Simulation summary

Within r2SCAN with HSE06 band edges, the ScNi2–boron phosphide (001) interface (remark: this method failed its lab check) is found to have an n-type SBH of 1.05 eV and a p-type SBH of 0.90 eV.

monolayer h-BN on Zr(10-10) was studied in r2SCAN+rVV10 with HSE06 band edges, where its n-type SBH equals 1.67 eV and its p-type SBH equals 3.951 eV.

P6/mmm TiB2(0001) on Cmce BaB2Se6(001) was studied in r2SCAN+rVV10 with HSE06 band edges (remark: this method failed a lab check: a barrier's change between two metals on one substrate), where its n-type SBH equals 0.36 eV and its p-type SBH equals 2.23 eV.

Within r2SCAN+rVV10 with HSE06 band edges, Pm-3m RuAl(100) on Fd-3m Si(100) (remark: this method failed a lab check: a barrier's change between two metals on one substrate) is found to have an n-type SBH of 0.60 eV and a p-type SBH of 0.52 eV.

Within r2SCAN with hybrid band edges, amorphous Zr0.7Tm0.3O1.85 on 4H-SiC (remark: a learned potential made the glass; this method failed a lab check: barrier for electrons; 4f levels left out) is found to have a conduction band discontinuity (Zr0.7Tm0.3O1.85 relative to 4H-SiC) of 0.375 eV.

Within r2SCAN+rVV10 with HSE06 band edges, iron palladium (001) [P4/mmm]/Gd3BiO3(100) [C2/m] (remark: this method failed a lab check: a barrier's change between two metals on one substrate; 4f levels left out) is found to have an n-type SBH of 0.95 eV and a p-type SBH of -0.33 eV.

the MoRh3–4H-SiC(0001) interface was studied in r2SCAN with HSE06 band edges (remark: this method failed its lab check), where its n-type SBH equals 1.98 eV and its p-type SBH equals 1.16 eV.

the Ta2AlC–AlGaN2(10-10) interface was studied in r2SCAN with HSE06 band edges (remark: this method failed its lab check), where its n-type SBH equals 1.95 eV and its p-type SBH equals 2.23 eV.